With harmonic transition-state theory on rev-vdW-DF2, we obtain for the reaction Mo(Cp)* → Mo* + (Cp)* on Si-terminated Mo5Si3(110) (remark: this method missed its lab check on barriers; the saddle has no imaginary mode on a rigid slab; a much lower path may exist) a log10 of the forward rate constant in s⁻¹ (200 °C) of -20.3, a log10 of the forward rate constant in s⁻¹ (300 °C) of -14.7, a log10 of the forward rate constant in s⁻¹ (400 °C) of -10.7 and a log10 of the backward rate constant in s⁻¹ (300 °C, per site at unit coverages) of 8.2.